Calculated properties

Formula & Case & Functional & Remark & Result \\
\hline
clean α-Al₂O₃(0001) surface & S atom (bonded to 2 H, and to Al of the surface; donating an H bond to O) of intact adsorbed H2S, surface concentration Γ = 0.73 nm⁻² & r2SCAN+rVV10 & at best metastable, as a reacted form is lower & shortest bond length S-H 1.35 Å; longest bond length S-H 1.37 Å; bond length S-Al (to the surface) 2.43 Å; hydrogen-bond length from H to its acceptor (donated to O) 2.04 Å; height above the adsorbate-free surface's top heavy atom 2.5 Å \\
bare Cu(100) & ordered monolayer of the thiol C6H6S (R-SH → RS* + ½ H2, R = phenyl), 4.51 molecules per nm², 2 per cell & rev-vdW-DF2 & without the metal adatoms that real thiolates bind & mean number of bonds to the surface 4 per molecule; mean bond length from the molecule's S to the surface's Cu 2.35 Å \\
interstitial H in a non-crystalline In-Ga-Zn mixed oxide (In:Ga:Zn = 2:1:2 by moles of metal) & mean over sites, Fermi level at the conduction band minimum, against ½H₂ & r2SCAN & a learned potential made the glass; not checked against measurements & formation energy (charge +1) -1.08 eV; formation energy (charge -1, counting only the hydride at -1) 1.30 eV \\
gas-phase reaction SnH3(iPr) → SnH3 + iPr & - & CCSD(T)//PBE0-D3(BJ) & - & bond dissociation enthalpy at 298 K 260.4 kJ/mol \\
N on O's site in amorphous InGaZnO4 & at an O site originally bonded to Ga at 1.88 Å, Zn at 2.06 Å, Ga at 2.15 Å, In at 2.18 Å, Fermi level at the conduction band minimum, against ½N2 and ½O2 & HSE06 & a learned potential made the glass; not checked against measurements, and a related check on crystals missed; a single hole may be bound too weakly; one site in one model; may include the glass's own relaxation & formation energy (charge 0) 4.57 eV \\
F adatom on clean α-MoO₃(010) & at an adsorbate coverage of 0.77 per square nanometre & r2SCAN+rVV10 & not checked against measurements & adsorption energy (negative if bound) -0.88 eV; adsorption energy (against half a free F2 molecule) -0.02 eV \\
atomic Al adsorbed on Ir(111) & - & rev-vdW-DF2 & - & net Bader charge on the adsorbate 1.35 e; work function change on adsorption (one adsorbate per 1.03 nm²) -0.57 eV; highest harmonic wavenumber of the adsorbate 314 cm-1 \\
one Ti adatom on unpassivated Si(100) with buckled Si–Si dimers in a p(2×2) arrangement & - & transition-state theory on r2SCAN+rVV10 & this method missed its lab check on barriers; assumes that the spin changes freely along the path & rate per path of hopping in the easiest direction (25 °C) 1.5e-10 s⁻¹; rate per path of hopping in the easiest direction (100 °C) 5.8e-06 s⁻¹; rate per path of hopping in the easiest direction (250 °C) 0.97 s⁻¹; rate per path of hopping in the easiest direction (400 °C) 780 s⁻¹ \\